According to PET-MAD-S 1.6 (machine-learned potential), monoclinic Ge5SnSiC (space group Cm, no. 8) has a Ge5Si2C–Ge5Sn2C mixing energy (Cmm2 endmembers as reference) of 16.47 meV per atom.